Simulation summary

Fe$_{2}$NiB$_{3}$ (#63), -4.5% biaxial strain parallel to (001), zero out-of-plane strain | DFT-PBE | calculated bandgap 0.00 eV
Y3Sc3FeSb2 (Amm2), -1% uniaxial strain along [010] | DFT-PBEsol | electronic DOS in a window of about ±0.2 eV centered on the Fermi energy 1.008 states/eV per atom | ΔE vs. the undeformed cell 0.616 meV/atom | uniaxial stress (+ tensile, − compressive) -0.833 GPa
KLaCrO$_{3}$ (#5), +2.4% biaxial strain parallel to (001), zero out-of-plane strain | DFT-PBEsol | net spin moment 0.00 μ_B/atom
ordered CuGa$_{0.5}$Al$_{0.5}$O$_{2}$ (#10) | DFT-PBE | cell volume per atom 10.9 A^3/atom
Ca$_{3}$GdRh$_{20}$Sb$_{6}$ (#160) | PBE+U | net spin moment 0.23 μ_B/atom
wurtzite cadmium selenide (#186) | DFT (LDA) | orientationally averaged effective hole mass (harmonic average) 0.131 m_e; vs lab value: hole mass = 0.6 m_e (density-of-states)
PtAg (#194) | PET-OMat-S (machine-learned potential) | cell volume per atom 16.4 A^3/atom
low quartz (silicon dioxide) | DFT-PBE | calculated bandgap 5.61 eV; vs lab value: band gap = 8.9 eV (hexagonal, direct)
Li2Ca2PAs (Pmm2) | PET-MAD-S 1.6 (machine-learned potential) | formation energy per atom -1.06 eV/atom
KBiTe$_{2}$ (#166), under biaxial strain of +1.6% in the (0001) plane | DFT-PBE | average electron effective mass 0.15 m_e
nickel monoaluminide (#12), +2% biaxial strain parallel to (010), zero out-of-plane strain | DFT (LDA) | electronic DOS in a window of about ±0.2 eV centered on the Fermi energy 0.533 states/eV per atom | ΔE vs. the undeformed cell 11.13 meV/atom | mean biaxial stress (tension positive) 7.054 GPa
silicon (#139), initial structure: I4/mmm | DFT-r2SCAN | electronic DOS in a window of about ±0.2 eV centered on the Fermi energy 0.366 states/eV per atom | Fermi-surface average of v$_{F}$ 18.56 10⁵ m/s | ΔE vs. the cubic diamond phase 674.2 meV/atom
ordered Cd$_{0.5}$Hg$_{0.5}$S$_{0.5}$Se$_{0.5}$ (#160) | MACE-MPA-0+D3(BJ) (machine-learned potential) | elastic tensor component C$_{44}$ 8.92 GPa
TiSn$_{2}$S$_{3}$Se$_{3}$, nanosheet, uniaxial strain of +1% parallel to the shortest primitive vector, no Poisson relaxation | DFT-HSE06 (remark: doubtful) | E$_{vac}$ − E$_{VBM}$ 6.64 eV
Ru5GeSi2 (P2/m) | DFT-PBE | formation energy per atom -0.33 eV/atom
Zr$_{2}$TiSiO$_{8}$ (#65), under uniaxial strain of -1% in the [100] direction | DFT-PBEsol | calculated smallest direct gap 1.612 eV
Ti2SiGeO8 (Imm2), -3% biaxial strain in the (001) plane, other dimensions held | DFT-PBEsol | calculated bandgap 1.53 eV
NaLaHf$_{2}$Te$_{6}$ (#38) | MACE-MPA-0 (machine-learned potential) | lowest zone-centre optic mode frequency (negative when imaginary) -67.53 cm⁻¹
ordered Y$_{3}$Sc$_{0.5}$Ga$_{0.5}$N$_{4}$ (#12), under uniaxial strain of -1.5% in the [010] direction | DFT-PBEsol | maximum first-shell bond length around nitrogen 2.465 angstrom | average transverse strain 0.405 %
ScB$_{7}$N$_{8}$ (#8), under uniaxial strain of +1% in the [010] direction | PBE+D3(BJ) (remark: doubtful) | average electron effective mass 3.60 m_e
ScInGaN$_{3}$ (#156), under biaxial strain of -2.4% in the (10$\bar{1}$0) plane | PET-OMAD-S (machine-learned potential) | ΔE vs. the undeformed cell 15.03 meV/atom | mean biaxial stress (tension positive) -9.614 GPa
Ti2Ni2GeSi3 (Pm) | WC | electronic DOS in a window of about ±0.2 eV centered on the Fermi energy 0.625 states/eV per atom
Mo3P (I-42m), +0.8% uniaxial strain along [100] | MACE-MPA-0 (machine-learned potential) | ΔE vs. the undeformed cell 0.400 meV/atom | uniaxial stress (+ tensile, − compressive) 1.113 GPa
Mg$_{4}$Pt$_{4}$NiSn$_{6}$ (#160) | DFT-PBE | largest atomic spin magnetic moment 0.000 μ_B